Calculated properties

orthorhombic TaAlF5 (Immm), +4.5% biaxial strain in (001), no Poisson relaxation
functional: PBE+D3(BJ)
density of states within about 0.2 eV of the Fermi energy: 1.004 states/eV per atom
total energy per atom referenced to zero strain: 20.81 meV/atom
half-trace of the in-plane stress tensor (compression negative): 4.769 GPa

monoclinic TaVSe5 (Pm)
functional: SCAN
remark: doubtful: it includes the strain energy of another functional's geometry
enthalpy of formation: -0.4 eV atom⁻¹

rhombohedral Li2TaSbO6 (R3), (11-20) biaxial strain, ε = +2.4%
functional: PBEsol
ε⊥ (normal to the (11-20) plane): -1.351 %

trigonal In2GaPAs2 (P3m1)
functional: PBEsol
enthalpy of formation: -0.2 eV atom⁻¹

As2Se3, free-standing 2D crystal, +2.4% in-plane biaxial strain
functional: PBEsol
computed minimum vertical band gap: 1.694 eV

h-BN (P63/mmc)
functional: rev-vdW-DF2
density: 2.307 g cm⁻³
average nearest-neighbor distance: 1.449 Å
cell length a: 2.510 Å
lattice parameter c: 6.547 Å
d_min(B–any atom): 1.449 Å
experiment: density = 2.27 g/cm³ (hexagonal, ceramic, sintered), a = 2.504, c = 6.66 Å (hexagonal (h-BN))

orthorhombic HfSnO4 (Cmmm)
functional: GW (G₀W₀@PBE)
computed band gap Eg: 4.1 eV

orthorhombic TiSi (Cmmm), under 2.5 GPa pressure
functional: PBEsol
computed band gap Eg: 0.0 eV
experiment: TiSi (Pnma) at ambient pressure: band gap = 0 eV (metallic, no gap)

hexagonal In2SbBr (P-6m2), under 1.5 GPa pressure
functional: revTPSS
density of states within about 0.2 eV of the Fermi energy: 0.317 states/eV per atom

monoclinic Y2CdZrO6 (P2_1/c), -1.5% [100] uniaxial strain
functional: PBE
maximum first-shell Cd–neighbour separation r_max: 2.218 Å
average transverse strain: 0.361 %

orthorhombic K2Sr8Si3S5 (Fmm2), under 1 GPa pressure
functional: PBE
cell volume per atom: 29 Å3/atom

tetragonal Pd5CaSe (P4/mmm)
functional: PBEsol
cell length a: 4.048 Å
lattice parameter c: 7.088 Å
density: 9.310 g cm⁻³
average nearest-neighbor distance: 2.608 Å